Calculated properties

Mn₂Co₄SiGe (P4/mmm, no. 123), ε_biax = +1% in the (001) plane
functional: GGA-PBEsol
DOS near EF (about ±0.2 eV): 0.309 states/eV per atom
spin polarization ratio near the Fermi energy: 97.75 %
largest single-site spin moment (m_max): 3.049 μ_B
total energy per atom referenced to zero strain: 1.847 meV atom⁻¹
mean in-plane stress (negative in compression): 2.807 GPa

TaMn₄Al₃ (P4/mmm, no. 123)
functional: AM05
DOS near EF (about ±0.2 eV): 0.957 states/eV per atom
spin polarization ratio near the Fermi energy: -55.47 %
largest single-site spin moment (m_max): 2.291 μ_B

ordered InAs₀.₈Sb₀.₂ (R3̄m, no. 166)
functional: r²SCAN
DOS near EF (about ±0.2 eV): 0.476 states/eV per atom

CoAu₅ (P4/mmm, no. 123), ε_biax = +1.5% in the (001) plane
functional: DFT-LDA
DOS near EF (about ±0.2 eV): 0.807 states/eV per atom
spin polarization ratio near the Fermi energy: -65.50 %
largest single-site spin moment (m_max): 1.638 μ_B
M_orb for the most magnetic atomic species: 0.059 μ_B
total energy per atom referenced to zero strain: 2.613 meV atom⁻¹
mean in-plane stress (negative in compression): 1.660 GPa

Pb2CdSSe2 (I4mm), +1.6% biaxial strain in the (001) plane
functional: rev-vdW-DF2
DOS near EF (about ±0.2 eV): 0.075 states/eV per atom

Y₂Hf₂Ir₃ (R3̄m, no. 166)
functional: r²SCAN
DOS near EF (about ±0.2 eV): 0.305 states/eV per atom

MgSc2CSn (P4/mmm)
functional: LDA (VWN)
DOS near EF (about ±0.2 eV): 0.152 states/eV per atom

Rh₅Fe (P4/mmm, no. 123)
functional: AM05
remark: not the ground state
DOS near EF (about ±0.2 eV): 1.280 states/eV per atom
spin polarization ratio near the Fermi energy: 3.51 %
largest single-site spin moment (m_max): 2.460 μ_B

Ti₂Ni₄ZnAl (P3̄m1, no. 164)
functional: HSE
DOS near EF (about ±0.2 eV): 0.631 states/eV per atom

SrAg₂Pb₂ (P4/nmm, no. 129)
functional: HSEsol
remark: doubtful
DOS near EF (about ±0.2 eV): 0.465 states/eV per atom

Ir₈Ni (I4/mmm, no. 139), +1.5% [100] uniaxial strain
functional: mTASK
DOS near EF (about ±0.2 eV): 1.020 states/eV per atom

TiSi2-type TiGe₂
functional: mBEEF
DOS near EF (about ±0.2 eV): 0.346 states/eV per atom

YIn₂Ga₆ (P6/mmm, no. 191)
functional: optB88-vdW
DOS near EF (about ±0.2 eV): 0.423 states/eV per atom

Zr₅Tl (Cmmm, no. 65)
functional: r2SCAN-L
DOS near EF (about ±0.2 eV): 1.180 states/eV per atom

NbRu₂Al₃ (P4/mmm, no. 123), +2.25% shear, axes [001] and [100]
functional: HSE
DOS near EF (about ±0.2 eV): 0.329 states/eV per atom

NpPd₂Si₂ (I4/mmm, no. 139), ε_biax = +3.6% in the (110) plane
functional: HSE
remark: not the ground state
DOS near EF (about ±0.2 eV): 0.463 states/eV per atom
spin polarization ratio near the Fermi energy: 10.61 %
total energy per atom referenced to zero strain: 23.41 meV atom⁻¹
mean in-plane stress (negative in compression): 6.106 GPa

Rh₃Ni₂Cu (P3m1, no. 156)
functional: LDA (VWN)
DOS near EF (about ±0.2 eV): 1.596 states/eV per atom
spin polarization ratio near the Fermi energy: -11.84 %
largest single-site spin moment (m_max): 0.651 μ_B

IrCoRhAl₄ (Amm2, no. 38)
functional: HSE
DOS near EF (about ±0.2 eV): 0.275 states/eV per atom

Ti₃Ga₃Al₂ (Pmmm, no. 47)
functional: DFT-LDA
DOS near EF (about ±0.2 eV): 0.534 states/eV per atom

MgCd₃Se₃Te (Pmm2, no. 25), +1% biaxial strain parallel to (001), zero out-of-plane strain
functional: SOGGA
DOS near EF (about ±0.2 eV): 0.210 states/eV per atom
total energy per atom referenced to zero strain: 1.840 meV atom⁻¹
mean in-plane stress (negative in compression): 1.485 GPa

Al₃Sb₂Se (Immm, no. 71), at the lattice parameters of Sc₃Sb₂Se
functional: HSE12s+SOC
DOS near EF (about ±0.2 eV): 0.222 states/eV per atom

L21 Co₂FeGe
functional: HSEsol
DOS near EF (about ±0.2 eV): 0.114 states/eV per atom
spin polarization ratio near the Fermi energy: 100 %
shear modulus (VRH average): 114.1 GPa
E_VRH: 291.6 GPa
elastic stiffness c11: 322.1 GPa
elastic stiffness c12: 167.3 GPa

Cu₇Ag₂ (P3̄1m, no. 162), +4.5% shear, axes [0001] and [11̄00]
functional: r2SCAN+SOC
DOS near EF (about ±0.2 eV): 0.258 states/eV per atom

LiPt₃ (Pm3̄m, no. 221), at the lattice parameters of ErPt₃
functional: rVV10+U+SOC
remark: doubtful
DOS near EF (about ±0.2 eV): 0.819 states/eV per atom

Ta₃Cu₅ (P4/mmm, no. 123)
functional: LDA (VWN)
DOS near EF (about ±0.2 eV): 0.808 states/eV per atom

UCo₂Ge₂ (I4/mmm, no. 139)
functional: DFT-LDA
DOS near EF (about ±0.2 eV): 1.879 states/eV per atom
spin polarization ratio near the Fermi energy: 61.87 %
largest single-site spin moment (m_max): 1.304 μ_B

Mn₈Ge (I4/mmm, no. 139), ε_biax = +1.6% in the (001) plane
functional: GGA-PBEsol
DOS near EF (about ±0.2 eV): 1.218 states/eV per atom
total energy per atom referenced to zero strain: 4.356 meV atom⁻¹
mean in-plane stress (negative in compression): 4.043 GPa

RhCo₂Pt₂ (C2/m, no. 12)
functional: GGA-PBEsol
DOS near EF (about ±0.2 eV): 1.278 states/eV per atom
spin polarization ratio near the Fermi energy: -23.17 %
largest single-site spin moment (m_max): 1.835 μ_B

TiTaNiAl₅ (P4/mmm, no. 123)
functional: vdW-DF
DOS near EF (about ±0.2 eV): 0.757 states/eV per atom
spin polarization ratio near the Fermi energy: 23.31 %
largest single-site spin moment (m_max): 0.354 μ_B

TiMnPdCd (Pmmm, no. 47)
functional: GGA-PBEsol
remark: doubtful
DOS near EF (about ±0.2 eV): 0.836 states/eV per atom
average vF: 2.575 10⁵ m/s
spin polarization ratio near the Fermi energy: -52.41 %
largest single-site spin moment (m_max): 2.418 μ_B

PtTa2Te6 (C2/m), on the lattice of PtV2Te6
functional: MS-B86bl
DOS near EF (about ±0.2 eV): 0.496 states/eV per atom

Al₄Ru₂CoCu (Amm2, no. 38), at the lattice parameters of Ti₄Ru₂CoCu
functional: r²SCAN
DOS near EF (about ±0.2 eV): 0.260 states/eV per atom
spin polarization ratio near the Fermi energy: 7.98 %
largest single-site spin moment (m_max): 0.881 μ_B